First-principles data

Formula, Symmetry, Theory, Energy of formation [eV per atom]
hafnium chromium nickel arsenide Hf4CrNi3As4, "Pm, no. 6", DFT (r2SCAN), -0.8
zirconium vanadium sulfide ZrV2S5, "P-1, no. 2", r2SCAN+rVV10, -1.4
yttrium chromium arsenide YCr2As3, "R-3c, no. 167", r2SCAN+rVV10, -0.7
zirconium vanadium germanide ZrVGe2, "Cmcm, no. 63", DFT (r2SCAN), -0.6